{"formula": "K-Pt-Cu compound KPt4Cu", "sg": "P-6m2", "case": "(11-20) surface plane", "xc": "r²SCAN", "surface energy [J/m^2]": 1.3}
{"formula": "sodium magnesium gallium telluride (NaMg2GaTe4)", "sg": "I-42m", "case": "(110) surface plane", "xc": "r2SCAN+rVV10", "surface energy [J/m^2]": 0.4}
{"formula": "Cs3SbO", "sg": "P-4m2", "case": "(111) surface plane", "xc": "r2SCAN+rVV10", "remark": "may be polar", "surface energy [J/m^2]": 0.2}
{"formula": "Hf2Ta4Rh5Ir2Sb7", "sg": "P1", "case": "(100) surface plane", "xc": "r²SCAN", "surface energy [J/m^2]": 1.7}
{"formula": "Y2ZrN3", "sg": "P63/mmc", "case": "(10-10) surface", "xc": "r²SCAN", "surface energy [J/m^2]": 1.5}
{"formula": "SrLa3Cr2Ru2O12", "sg": "Pmc21", "case": "(411) surface", "xc": "r²SCAN", "surface energy [J/m^2]": 1.4}
{"formula": "hafnium iridium boride (Hf5Ir3B)", "sg": "P6_3/mcm", "case": "(0001) surface plane", "xc": "PBEsol", "surface energy [J/m^2]": 2.0}
{"formula": "hafnium nitride (Hf7N)", "sg": "P6_3/mmc", "case": "(10-17) surface plane", "xc": "PBEsol", "surface energy [J/m^2]": 2.0}
{"formula": "As3Se2", "sg": "R-3m", "case": "(01-15) surface plane", "xc": "vdW-DF-cx", "surface energy [J/m^2]": 0.4}
{"formula": "barium strontium arsenide (BaSr2As2)", "sg": "P-3m1", "case": "(01-12) surface plane", "xc": "r²SCAN", "surface energy [J/m^2]": 0.5}
{"formula": "Zr2TaWC4", "sg": "P63/mmc", "case": "(10-11) surface", "xc": "r²SCAN", "surface energy [J/m^2]": 2.7}
{"formula": "Pb2O3", "sg": "P21/c", "case": "(10-1) surface", "xc": "r²SCAN", "surface energy [J/m^2]": 0.5}
{"formula": "In2Nb3Mo3O12", "sg": "Pmm2", "case": "(100) surface", "xc": "r²SCAN", "surface energy [J/m^2]": 0.1}
{"formula": "beryllium zinc tin arsenide (BeZnSn2As4)", "sg": "I-4", "case": "(112) surface plane", "xc": "r²SCAN", "remark": "may be polar", "surface energy [J/m^2]": 0.8}
{"formula": "Ti5Re3OsPd", "sg": "Pm", "case": "(201) surface", "xc": "r²SCAN", "surface energy [J/m^2]": 2.9}
{"formula": "Sc2Ta3Ge4", "sg": "Pnma", "case": "(010) surface", "xc": "r²SCAN", "surface energy [J/m^2]": 1.7}
{"formula": "strontium bismuth oxide (Sr2Bi2O7)", "sg": "Imma", "case": "(001) surface plane", "xc": "r²SCAN", "remark": "may be polar", "surface energy [J/m^2]": 1.0}
{"formula": "lanthanum aluminum nitride (La2AlN3)", "sg": "C2/c", "case": "(10-1) surface plane", "xc": "r²SCAN", "surface energy [J/m^2]": 1.2}
{"formula": "Ba-Pt-Au compound Ba2PtAu2", "sg": "Cmcm", "case": "(010) surface plane", "xc": "r²SCAN", "surface energy [J/m^2]": 0.4}
{"formula": "thulium hafnium nitride (TmHfN2)", "sg": "I4_1/amd", "case": "(001) surface plane", "xc": "r²SCAN", "surface energy [J/m^2]": 1.6}
{"formula": "Mg4W3TeO16", "sg": "P2", "case": "(11-2) surface", "xc": "r²SCAN", "surface energy [J/m^2]": 0.9}
{"formula": "Ba2SrMg2Cu2P4", "sg": "P-3m1", "case": "(0001) surface plane", "xc": "r²SCAN", "surface energy [J/m^2]": 0.8}
{"formula": "tantalum nitride (Ta7N9)", "sg": "P321", "case": "(11-21) surface plane", "xc": "r²SCAN", "surface energy [J/m^2]": 2.3}
{"formula": "Ti4Nb2SnB10S2", "sg": "P-6m2", "case": "(0001) surface plane", "xc": "r²SCAN", "surface energy [J/m^2]": 0.2}
{"formula": "orthorhombic ZnSnN2", "sg": "Pna2_1", "case": "(120) surface plane", "xc": "r²SCAN", "surface energy [J/m^2]": 1.6}
{"formula": "Hf-Sn compound Hf3Sn", "sg": "P6_3/mmc", "case": "(20-21) surface plane", "xc": "PBEsol", "surface energy [J/m^2]": 1.7}
{"formula": "V-Ru-Ir compound VRu5Ir2", "sg": "Amm2", "case": "(102) surface plane", "xc": "r²SCAN", "surface energy [J/m^2]": 3.2}
{"formula": "CeGe7O16", "sg": "C2", "case": "(112) surface plane", "xc": "r²SCAN", "remark": "perhaps lowered by a distortion", "surface energy [J/m^2]": 0.7}
{"formula": "GaSiTe", "sg": "P6_3mc", "case": "(10-19) surface plane", "xc": "r2SCAN+D4", "remark": "perhaps lowered by a distortion", "surface energy [J/m^2]": 0.7}
{"formula": "Cr9Si2O15(CH3)2(BO3)", "sg": "P-1", "case": "(001) surface", "xc": "r2SCAN+U+rVV10", "surface energy [J/m^2]": 0.1}
{"formula": "Rh4AuSb12", "sg": "Im-3", "case": "(100) surface", "xc": "r²SCAN", "surface energy [J/m^2]": 0.7}
{"formula": "Ti-Re-Al compound Ti2Re3Al", "sg": "P6_3/mmc", "case": "(10-11) surface plane", "xc": "r²SCAN", "surface energy [J/m^2]": 2.8}